Calculated properties

Ag2Cd2P3S9 [C2/m] was studied in HSE06 hybrid DFT, where its calculated band-gap energy equals 2.75 eV. Within r2SCAN meta-GGA, Zr2O [P-3m1, No. 164] (no spin) is found to have an enthalpy of formation of -1.91 eV per atom. Na3InN2 [Ia-3, No. 206] was studied in SCAN, where its calculated band-gap energy equals 0.51 eV. CsLaTe2 [R-3m, No. 166] was studied in r2SCAN meta-GGA, where its enthalpy of formation equals -1.77 eV per atom. Within r2SCAN meta-GGA, Tm5GaTe4 [C2/m] is found to have a G of 38 GPa and a Young's modulus of 95 GPa. Within r2SCAN+rVV10, InAsSe3 [P21/m, No. 11] is found to have a sliding energy barrier of 1.92 meV/Å^2 and an energy barrier for interlayer sliding at the more resistant gap if two exist of 1.92 meV/Å^2. CsK3Ba8O10 [P-3m1] was studied in r2SCAN+rVV10, where its mean atomic volume equals 22.3 A^3/atom. Within r2SCAN meta-GGA, interstitial Cu in Gd4Cr4SiO20 [I41/a, No. 88] is found to have a binding energy for single-Cu insertion of 0.10 eV, a ΔV on adding one Cu atom of -5.1 Å3 and a total magnetic moment of the cell with one extra Cu atom relative to the pristine cell of 1 Bohr magnetons. La8Ru2Bi7 [R-3m, No. 166] was studied in r2SCAN meta-GGA, where its net magnetic moment μ equals 0.00 Bohr magnetons per atom. Within r2SCAN meta-GGA, Ba5Hf2S11 [P-1, No. 2] is found to have a crystallographic density Dx of 4.55 g/cm3, a decomposition energy (negative if stable) of 50 meV/atom and a cohesion energy of 5.05 eV per atom. Within r2SCAN meta-GGA, a (10-10)-oriented surface of Sr4Ga6O12(O2) [R3, No. 146] is found to have a specific surface energy of 1.11 J/m^2. Within r2SCAN+rVV10, In2Se3 [Cmc21] is found to have a net magnetic moment μ of 0.00 Bohr magnetons per atom.